DFT results

Within B3LYP-D4/C-PCM with no outer waters, [In(C3H4N2)(OH)(H2O)4]²⁺(aq) (octahedral, singlet, ligand bound by 1 ring N, protonated at ring N; ligand, in any protonation state: pyrazole) is found to have an In-N(ring) coordination bond length of 2.209 Å, a d(In–OH) of 2.064 Å, a d_min(In–OH2) of 2.237 Å and a longest In–water bond distance of 2.263 Å.